{"compound": "TaNiCo₄", "space_group": "F-43m", "system": "on the lattice of TaIrCo4", "method": "BLYP", "density of states within about 0.2 eV of the Fermi level [states/eV per atom]": 1.757, "spin polarisation near the Fermi level [%]": -67.14, "largest spin moment on one atom [μB]": 1.016}
{"compound": "NbVN", "space_group": "P4/nmm", "method": "DFT-HSE06", "bulk modulus [GPa]": 296}
{"compound": "cinnabar-type HgSe", "method": "GW (G₀W₀@PBE)", "calculated smallest direct gap [eV]": 1.452, "experiment": "HgSe (F-43m): band gap 0.0 eV (zero-gap material)"}
{"compound": "Pb₅S₂SeTe₂", "space_group": "C2/m", "method": "DFT-r2SCAN", "formation energy [eV/atom]": -0.58}
{"compound": "Co₃Pb₂Al", "space_group": "I4/mmm", "method": "DFT-r2SCAN", "density of states within about 0.4 eV of the Fermi level [states/eV per atom]": 0.412, "spin polarisation near the Fermi level [%]": -11.82, "largest spin moment on one atom [μB]": 0.998}
{"compound": "Ag₂MnTeO₆", "space_group": "R3", "method": "LDA+U", "largest spin moment on one atom [μB]": 3.088}
{"compound": "CoIrSi₄", "space_group": "P4/mmm", "method": "PET-OMat-S (machine-learned potential)", "shear modulus (Hill average) [GPa]": 50.99, "Young's modulus (Hill average) [GPa]": 138.9, "elastic constant C11 [GPa]": 242.2, "elastic constant C12 [GPa]": 95.91, "elastic constant C13 [GPa]": 155.1, "elastic constant C33 [GPa]": 219.9}
{"compound": "Hf₂ZnAl", "space_group": "Pmmm", "method": "DFT-r2SCAN", "density [g/cm³]": 10.27, "mean distance to the nearest neighbour [Å]": 2.915, "lattice constant a [Å]": 3.019, "lattice constant b [Å]": 3.968, "lattice constant c [Å]": 6.067, "mean distance from the Hf site to its 12 nearest neighbours [Å]": 2.954}
{"compound": "ZrTa₂Fe₃", "space_group": "P4/mmm", "system": "spins alternating (110) planes", "method": "TM", "magnetic moment [μB/atom]": 0.00}
{"compound": "CH₄N₂Te", "space_group": "P2₁2₁2", "system": "at 0.5 GPa", "method": "HSE06+D3", "calculated band gap [eV]": 2.92}
{"compound": "Ti₅FeSn₂O", "space_group": "Cm", "method": "DFT-PBEsol", "volume [Å³/atom]": 15.2}
{"compound": "Mg2OS", "space_group": "Pmmn", "method": "DFT-HSE06", "calculated smallest direct gap [eV]": 4.323}
{"compound": "HfTi₂CrC₄", "space_group": "C2/m", "method": "DFT-HSE06", "formation energy [eV/atom]": -0.61}
{"compound": "Nb₄ZrC₄", "space_group": "I4/m", "method": "r²SCAN-L", "density of states within about 0.2 eV of the Fermi level [states/eV per atom]": 0.469}
{"compound": "TaAuGa₂", "space_group": "P4/mmm", "method": "DFT-PBEsol", "elastic constant C13 [GPa]": 127.8, "elastic constant C33 [GPa]": 218.3, "elastic constant C44 [GPa]": 53.03, "Poisson's ratio (Hill average)": 0.365, "longitudinal speed of sound in a polycrystal [km/s]": 4.138, "transverse speed of sound in a polycrystal [km/s]": 1.909}
{"compound": "A15 Ti3Ir", "space_group": "Pm-3n", "method": "DFT (LDA)", "remark": "doubtful: the cell is unstable against strain in DFT", "bulk modulus [GPa]": 198}